Simulation summary

Crystal, Space group, Case, Functional, Remark, Result
diffusion of the pair of substitutional Mg and a vacancy on Ni sites along the (110) twin boundary in MnP-type NiSi, -, -, DFT-PBEsol, "not checked against measurements; the defect's lowest form includes an antisite, and might come apart; a path might leave an antisite behind", "diffusion barrier along [001] 2.15 eV; diffusion barrier along [1-10] 2.15 eV; minimum migration barrier over directions, relative to the bulk value -0.13 eV; migration barrier in the easiest direction minus the bulk's, plus the segregation energy -1.61 eV"
cubic HfC, "Fm-3m, cubic", Au diffusing interstitially, DFT (r2SCAN), not checked against measurements, "E_m (3D) 3.23 eV; solution energy at the highest saddle point, relative to bulk Au 11.03 eV; energy cost of the true interstitial over the most stable form, where it replaces a host atom on its site 2.42 eV; E_m for the direct interstitial mechanism, solute never residing on a host site 0.80 eV"
orthorhombic IrSi, "Pnma, orthorhombic", "Zn diffusing interstitially, cell setting with b < a < c", RPBE on r²SCAN geometries, not checked against measurements, "diffusion barrier along [010] 0.27 eV; E_m in the (100) plane 0.79 eV; E_m (3D) 1.07 eV; solution energy at the highest saddle point, relative to bulk Zn 2.42 eV"
hexagonal NbN, "P-6m2, hexagonal", "vacancy-mediated migration of Mn, substituting for N, as a complex with a vacant N site", PBEsol on r²SCAN geometries, not checked against measurements; an upper bound; a lower path may be missing; activation energies built on it missed their lab check, "E_m in the (001) plane 3.19 eV; upper bound on the 3D migration barrier 4.97 eV; highest saddle-point energy for solute jumps, relative to the most stable solute–vacancy pair 2.44 eV"
IrO2, P42/mnm, "Bi migration by the vacancy mechanism, on Ir's site, paired with a vacancy of Ir", optB86b-vdW on r²SCAN geometries, not checked against measurements; activation energies built on it missed their lab check, "diffusion barrier along [001] 4.70 eV; upper bound on the 3D migration barrier 4.70 eV; highest saddle-point energy for solute jumps, relative to the most stable solute–vacancy pair 2.86 eV"
tetragonal Ta, "P42/mnm, tetragonal", Ag diffusing interstitially, optB86b-vdW on r²SCAN geometries, not checked against measurements; a lower path may be missing; activation energies built on it missed their lab check, diffusion barrier along [001] 0.94 eV; E_m (3D) 1.14 eV
diffusion of the pair of substitutional Sb and a vacancy on Si sites along the Σ11 (113)[1-10] symmetric tilt grain boundary in fluorite CoSi2, -, -, DFT-PBEsol, not checked against measurements; a lower path may exist, "diffusion barrier along [1-10] 2.58 eV; diffusion barrier along [33-2] 2.70 eV; minimum migration barrier over directions, relative to the bulk value 0.95 eV; migration barrier in the easiest direction minus the bulk's, plus the segregation energy -1.50 eV"
hexagonal AlTi2C, "P63/mmc, hexagonal", "vacancy-mediated migration of Sb, substituting for Al, as a complex with a vacant Al site", RPBE on r²SCAN geometries, not checked against measurements; activation energies built on it missed their lab check, "E_m in the (001) plane 0.85 eV; highest saddle-point energy for solute jumps, relative to the most stable solute–vacancy pair 0.74 eV"